| formula | case | functional | remark | reaction energy for dissociation into adsorbed fragments of 4 and 2 atoms [eV] | reaction energy for dissociation into adsorbed fragments of 3 and 3 atoms [eV] |
|---|---|---|---|---|---|
| Cu_6 cluster on the clean InP(110) surface | lowest-energy isomer identified, without surface reaction | PBEsol | the same calculation in r2SCAN+rVV10 missed its lab check; may include a change of the surface itself; an atom lies within the surface; includes a change of depth between the clusters; rests on an intact structure that is metastable against reacting with the surface; the flat form isn't level | 0.47 | 1.11 |